DFT results

MgCuNaF6 (space group P312, #149) by r²SCAN -> average volume per atom 12.2 Å3/atom
Ag2TeI4 (space group I4/m, #87) by r²SCAN+rVV10 -> average volume per atom 35.0 Å3/atom
K3MgIn3Cl8 (space group R-3m) by r²SCAN+rVV10 -> average volume per atom 31.7 Å3/atom
Ga6Ti10N (space group P-31m, #162) by r²SCAN -> average volume per atom 15.4 Å3/atom
Bi2ZnCaK2 (space group Ibam, #72) by r²SCAN+rVV10 -> average volume per atom 34.8 Å3/atom
GaPd2Sr2 (space group Immm, #71) by r²SCAN -> average volume per atom 24.3 Å3/atom
TaVGaC (space group P63mc) by r²SCAN -> average volume per atom 13.1 Å3/atom
Y2Pt2Sn (space group Cmmm) by r²SCAN -> average volume per atom 22.5 Å3/atom
Cs2KCmI6 (space group Fm-3m, #225) by r²SCAN+rVV10 -> average volume per atom 50.2 Å3/atom
Li6AtBr5 (space group C2/m, #12) by r²SCAN -> average volume per atom 22.3 Å3/atom
Ta2LiNaSe4 (space group P-3m1, #164) by r²SCAN -> average volume per atom 19.1 Å3/atom
Mg6LaSr5 (space group Immm, #71) by r²SCAN -> average volume per atom 36.0 Å3/atom
Cu2In2Sn (space group C2/c) by r²SCAN -> average volume per atom 20.2 Å3/atom
Cs2NiAs2 (space group Cmcm) by r²SCAN+rVV10 -> average volume per atom 31.2 Å3/atom
Re6La4O19 (space group I23, #197) by r²SCAN -> average volume per atom 12.8 Å3/atom
Ba6AgAu2N (space group R3) by r²SCAN -> average volume per atom 39.7 Å3/atom
AlYLa2N (space group P4/mmm, #123) by r²SCAN+rVV10 -> average volume per atom 24.8 Å3/atom
Ni4RhPt7 (space group P-1) by r²SCAN -> average volume per atom 13.9 Å3/atom
Co3La2As4 (space group P-4m2, #115) by r²SCAN -> average volume per atom 18.6 Å3/atom
Mg6Y3Ca (space group P21/m, #11) by r²SCAN -> average volume per atom 27.3 Å3/atom
Sn4PaS7 (space group Cm, #8) by r²SCAN+rVV10 -> average volume per atom 25.8 Å3/atom
Ag5Pt2Ba12 (space group C2/m, #12) by r²SCAN -> average volume per atom 45.4 Å3/atom
Tl2H2Se (space group C2/m, #12) by r²SCAN+rVV10 -> average volume per atom 28.3 Å3/atom
Mg3Ca2 (space group P4/mmm, #123) by r²SCAN -> average volume per atom 29.5 Å3/atom